compound  symmetry  method  incompressibility [GPa]
CaLaRh2Al4  Amm2  DFT (r2SCAN)  73
BaRh2Zn  R-3m  DFT (r2SCAN)  79
TiVGe  I4/mmm  DFT (r2SCAN)  144
TaCo3Ga2  P-3m1  DFT (r2SCAN)  204
Tb2NiAs2  P63/mmc  DFT (r2SCAN)  103
KSmP2S7  P2_1/c  DFT (r2SCAN)  23
Ti2Pd2InAl  P-6m2  DFT (r2SCAN)  136
SmOs2B2  Fddd  DFT (r2SCAN)  209